{"compound": "Fe₂SN₃", "space_group": "No. 6", "method": "HSE06", "remark": "doubtful: it relaxed to a cell whose proportions differ from the given one's by over 8%", "DOS within ~0.4 eV of E_F [states/eV per atom]": 0.196, "degree of spin polarisation around E_F [%]": 22.99, "maximum local spin moment [μB]": 1.055}
{"compound": "VGe₂ (vanadium digermanide)", "space_group": "No. 69", "method": "PBEsol", "DOS within ~0.4 eV of E_F [states/eV per atom]": 0.473}
{"compound": "Mo₃Nb", "space_group": "No. 225", "method": "PBEsol", "DOS within ~0.4 eV of E_F [states/eV per atom]": 0.525}
{"compound": "CuCo₄Se₈", "space_group": "No. 216", "method": "vdW-DF3-opt2", "DOS within ~0.4 eV of E_F [states/eV per atom]": 0.570}
{"compound": "YRu2Zn2C", "space_group": "P4/mmm", "system": "P substituting for C, 1 in 4", "method": "PBEsol", "DOS within ~0.4 eV of E_F [states/eV per atom]": 0.400}
{"compound": "ZrCl", "system": "sheet", "method": "SOGGA", "DOS within ~0.4 eV of E_F [states/eV per atom]": 0.477}
{"compound": "Al₄Cu₅Ni", "space_group": "No. 156", "system": "indium incorporated on the aluminum sublattice (In_Al) (site 2 of 4), 8.33% In", "method": "PBEsol", "DOS within ~0.4 eV of E_F [states/eV per atom]": 0.486, "degree of spin polarisation around E_F [%]": -9.79, "maximum local spin moment [μB]": 0.249}
{"compound": "W₂HfC₂", "space_group": "No. 166", "method": "OFR2", "DOS within ~0.4 eV of E_F [states/eV per atom]": 0.425}
{"compound": "AlTa₂", "space_group": "No. 141", "method": "PBEsol", "DOS within ~0.4 eV of E_F [states/eV per atom]": 0.535}
{"compound": "Ru2RhAl3", "space_group": "P-3m1", "system": "neutral Rh vacancy, 36-atom cell", "method": "r2SCAN", "DOS within ~0.4 eV of E_F [states/eV per atom]": 0.469}
{"compound": "AlIn₃AsSb₃", "space_group": "No. 156", "system": "tin incorporated on the aluminum sublattice (Sn_Al), 1 in 4", "method": "r2SCAN", "DOS within ~0.4 eV of E_F [states/eV per atom]": 0.083}
{"compound": "ScPd2Ni", "space_group": "P4/mmm", "method": "HSE06", "DOS within ~0.4 eV of E_F [states/eV per atom]": 0.419, "degree of spin polarisation around E_F [%]": -60.99, "maximum local spin moment [μB]": 0.681}